Computed values

GeHf5N8 (I-4, no. 82) by DFT-PBEsol (remark: doubtful: it includes the strain energy of another functional's geometry) => energy of formation -1.49 eV per atom
GaIn2Sb3 (P-3m1, no. 164) by vdW-DF-C09 (remark: doubtful: it includes the strain energy of another functional's geometry) => energy of formation 0.02 eV per atom
ZnSn2MgO4 (P4/nmm, no. 129) by SevenNet-l3i5 (machine-learned potential) (remark: doubtful: it includes the strain energy of another functional's geometry) => energy of formation -1.46 eV per atom
Ta2AlLuO8 (P2, no. 3) by MACE-MPA-0 (machine-learned potential) => energy of formation -3.25 eV per atom
wurtzite CuCl (P6_3mc, no. 186) by PBE+D3(BJ) => energy of formation -0.40 eV per atom [measured: CuCl (F-43m): formation enthalpy -135 kJ/mol (298 K)]
Sn2PbBaO6 (P4/mmm, no. 123) by PBEsol+D3(BJ) (remark: doubtful: it includes the strain energy of another functional's geometry) => energy of formation -2.00 eV per atom
Cu2HgSnO4 (I-42m) by DFT-PBEsol => energy of formation -0.68 eV per atom
HfSc2BaO6 (P4/mmm, no. 123) by SevenNet-0 (machine-learned potential) => energy of formation -2.91 eV per atom
SnBe3 (P-6m2, no. 187) by DFT-PBE (remark: doubtful: it includes the strain energy of another functional's geometry) => energy of formation 0.77 eV per atom
FeCo2Pd (P2/m) by optB86b-vdW => energy of formation 0.07 eV per atom
Al2Co4NbTi (P4/mmm, no. 123) by revTPSS (remark: doubtful: it includes the strain energy of another functional's geometry) => energy of formation -0.53 eV per atom
CaCu5-type Cu5La (P6/mmm, no. 191) by DFT (LDA) (remark: doubtful: it includes the strain energy of another functional's geometry) => energy of formation -0.11 eV per atom [measured: formation enthalpy -75.7 kJ/mol (298 K)]